We ran Boltzmann equation in r2SCAN+rVV10, with Mg's mass set to 112.4 on Mg1 P2 Sn1 (I-42d, no. 122) (temperature: 300, mass of: Mg, mass: 112.4) and found that its share of κ_lat due to interband phonon tunnelling at 300 K (r2SCAN, Boltzmann equation, mass substitution on one element) is 0.53 %, its r2SCAN BTE 4ph share of heat-carrying phonon scattering at T = 300 K with mass substitution on one element is 12.9 %, its phonon mean free path at 50% cumulative lattice thermal conductivity at 300 K (BTE, r2SCAN, one element's mass changed) is 370.7 nm, its κ_ph,a (300 K, r2SCAN BTE, modified mass for one atomic species) is 23.14 W/m·K, its κ_L along b at 300 K (r2SCAN, phonon BTE, modified mass for one element) is 23.14 W/m·K and its lattice thermal conductivity along the c axis at 300 K (BTE, r2SCAN, one element's mass modified) is 25.34 W/m·K.

We ran Boltzmann equation in the hybrid HSE06 on Gd2 Na1 Se3 (Immm, no. 71) and found that its coherence fraction κ_C/κ_L at 300 K (HSE06, BTE) is 0.99 % and its HSE06 mean relative line width of the phonon modes at 300 K from the Peierls-Boltzmann equation is 1.90 %.